DFT results

Within HSE06, the complex formed by a Nb-on-Hf substitution and a Lu-on-Hf substitution in monoclinic hafnia (P2₁/c) (charge -1, spin 1/2, about C1 symmetry, nucleus: O with 3 Hf at 2.11 to 2.27 Å and 1 Nb at 2.21 Å, 2.21 Å from the atom with the most spin) is found to have an isotropic ¹⁷O hyperfine constant A_iso of 0.60 MHz, an anisotropic part b of the ¹⁷O hyperfine interaction (A∥ = a_iso + 2b) of -3.27 MHz, a quadrupolar coupling constant χ of oxygen-17 of 1.11 MHz, an asymmetry of the EFG tensor of 0.89, a Voronoi spin population of the atom of 0.029 electrons and a site-projected net spin of p character (PAW sphere) of 0.006 electrons. The complex formed by a Hf-on-Zr substitution and a C-on-O substitution in baddeleyite (zirconium dioxide) (charge +1, spin 1/2, on the O site with 3 Zr at a mean 2.09 Å, about C1 symmetry, nucleus: O with 1 C at 1.44 Å and 3 Zr at 2.23 to 2.24 Å, 1.44 Å from the atom with the most spin) was studied in PBEsol on HSE06 geometries, where its isotropic ¹⁷O hyperfine constant A_iso equals -4.65 MHz, its anisotropic part b of the ¹⁷O hyperfine interaction (A∥ = a_iso + 2b) equals -12.5 MHz, its quadrupolar coupling constant χ of oxygen-17 equals -6.63 MHz and its Voronoi spin population of the atom equals 0.080 electrons. Pt on Hf's site in HfZrO4 (Pc) (polar orthorhombic phase, Hf and Zr in alternate (001) planes, charge +1, spin 1/2, about C1 symmetry, nucleus: O with 1 Pt at 2.03 Å, 2 Zr at 2.13 to 2.28 Å and 1 Hf at 2.47 Å, 3.16 Å from the atom with the most spin) was studied in DD-PBE0 on HSE06 geometries, where its isotropic ¹⁷O hyperfine constant A_iso equals -7.06 MHz, its anisotropic part b of the ¹⁷O hyperfine interaction (A∥ = a_iso + 2b) equals -7.57 MHz, its quadrupolar coupling constant χ of oxygen-17 equals -6.46 MHz and its Voronoi spin population of the atom equals 0.042 electrons. The complex formed by a Mg-on-Al substitution and a Mg-on-Al substitution in θ-aluminum oxide (charge +1, spin 3/2, on the Al site with 4 O at a mean 1.77 Å and the Al site with 6 O at a mean 1.93 Å, about C1 symmetry, nucleus: O with 2 Al at 1.82 to 1.92 Å and 1 Mg at 1.93 Å, 3.1 Å from the atom with the most spin) was studied in HSE06, where its isotropic ¹⁷O hyperfine constant A_iso equals -18.4 MHz, its anisotropic part b of the ¹⁷O hyperfine interaction (A∥ = a_iso + 2b) equals -35.0 MHz, its quadrupolar coupling constant χ of oxygen-17 equals -10.4 MHz, its asymmetry of the EFG tensor equals 0.33, its Voronoi spin population of the atom equals 0.658 electrons and its site-projected net spin of s character (PAW sphere) equals 0.012 electrons. B on Si's site next to Hf on Si's site in α-quartz SiO2 (P3221) (charge 0, spin 1/2, about C1 symmetry, nucleus: O with 1 B at 1.48 Å and 1 Hf at 2.03 Å, with the most spin) was studied in PBEsol on HSE06 geometries, where its isotropic ¹⁷O hyperfine constant A_iso equals -33.6 MHz, its anisotropic part b of the ¹⁷O hyperfine interaction (A∥ = a_iso + 2b) equals -77.1 MHz, its quadrupolar coupling constant χ of oxygen-17 equals -7.59 MHz and its Voronoi spin population of the atom equals 0.505 electrons. Within HSE06, the complex formed by a Sn-on-Ga substitution and a C-on-O substitution in β-gallium(III) oxide (C2/m) (charge 0, spin 1/2, on the Ga site with 6 O at a mean 2.00 Å and the O site with 3 Ga at a mean 1.87 Å, about Cs symmetry, nucleus: O with 3 Ga at 1.84 to 1.97 Å, 2.95 Å from the atom with the most spin) (remark: this charge is never the stable one) is found to have an isotropic ¹⁷O hyperfine constant A_iso of -14.7 MHz, an anisotropic part b of the ¹⁷O hyperfine interaction (A∥ = a_iso + 2b) of -4.89 MHz, a quadrupolar coupling constant χ of oxygen-17 of 6.57 MHz, an asymmetry of the EFG tensor of 0.01, a Voronoi spin population of the atom of 0.034 electrons and a site-projected net spin of s character (PAW sphere) of 0.002 electrons. Within r²SCAN on HSE06 geometries, the complex formed by a P-on-Si substitution and a F-on-O substitution in zircon-type hafnium silicate (charge -1, spin 1/2, about C1 symmetry, nucleus: O with 1 P at 1.70 Å and 2 Hf at 2.11 to 2.16 Å, 1.7 Å from the atom with the most spin) (remark: this charge is never the stable one; in a test radical the isotropic part was over 25% off the all-electron value) is found to have an isotropic ¹⁷O hyperfine constant A_iso of -79.5 MHz and an anisotropic part b of the ¹⁷O hyperfine interaction (A∥ = a_iso + 2b) of -18.6 MHz.